First-principles data

When an O atom (bonded to 1 In, 1 Ga and 2 Zn at 1.85 to 2.22 Å) in am-InGaZnO4 (melt-quench model no. 5, without defects) is calculated with r²SCAN (remark: such values missed their lab check; a learned potential made the glass), the electric quadrupole coupling constant C_Q of the O-17 nucleus is 2.71 MHz and the asymmetry parameter of the nuclear quadrupole interaction is 0.65.